formula	case	theory	remark	r(H-Zn) at the TS, bond formed [Å]	r(Si-F) at the TS, bond formed [Å]	interatomic Si-H distance in the activated complex (bond cleaved by the reaction) [Å]	interatomic F-Zn distance in the activated complex (bond cleaved by the reaction) [Å]	lower bound on ν‡, the imaginary frequency at the saddle point [cm^-1]
fluorine-passivated wurtzite ZnO(10-10) with 11.9 fluorine atoms per nm²	ligand transfer F* + SiH4 → H* + SiH3F, which hands H to a top Zn atom (originally bonded to 4 F and 1 O), lateral cell area of 1.34 nm²	r²SCAN+rVV10	the surface is metastable, as it has a lower form	1.66	1.84	1.71	2.50	117